Calculated properties

According to r2SCAN, Y2ZrSi2 (P4/mbm) has an E_f of -0.77 eV/atom.

According to r2SCAN shifted to the HSE06 gap, ScRbSiO4 (P21/m, No. 11) has a n(0) of 1.69, an electronic part of the relative permittivity (ε_el) of 2.86, a RI at 589 nm of 1.71, a birefringence Δn at long wavelengths of 0.058, a double refraction for 589 nm light of 0.060 and a reciprocal dispersive power of 51.